| crystal | symmetry | theory | result |
|---|---|---|---|
| GaZn2AsO6 | C2/c, #15 | r2SCAN meta-GGA | average Bader charge of Zn 1.36 e; average Bader charge of Ga 2.00 e; average Bader charge of As 2.86 e; average Bader charge of O -1.26 e |
| Sn2Ca4N | I41/amd, #141 | r2SCAN meta-GGA | average Bader charge of Ca 1.33 e; average Bader charge of Sn -1.64 e; average Bader charge of N -2.05 e |
| Ba4Au3Al | Pmm2 | r2SCAN meta-GGA | average Bader charge of Ba 1.15 e; average Bader charge of Au -1.46 e; average Bader charge of Al -0.21 e |
| Pt2Ba5O9 | P321, #150 | r2SCAN meta-GGA | average Bader charge of Ba 1.55 e; average Bader charge of Pt 1.42 e; average Bader charge of O -1.18 e |
| Zn11MnSc | C2/m, #12 | r2SCAN meta-GGA | average Bader charge of Sc 1.54 e; average Bader charge of Mn 0.28 e; average Bader charge of Zn -0.16 e |
| In2MnGeO6 | R3, #146 | r2SCAN+U | average Bader charge of Mn 1.53 e; average Bader charge of In 1.96 e; average Bader charge of Ge 2.49 e; average Bader charge of O -1.33 e |
| Zr2PdPt | Pmn21 | r2SCAN meta-GGA | average Bader charge of Zr 1.70 e; average Bader charge of Pd -1.41 e; average Bader charge of Pt -1.98 e |
| Ra(PF6)2 | P1 | r2SCAN+rVV10 | average Bader charge of Ra 1.83 e; average Bader charge of P 3.99 e; average Bader charge of F -0.82 e |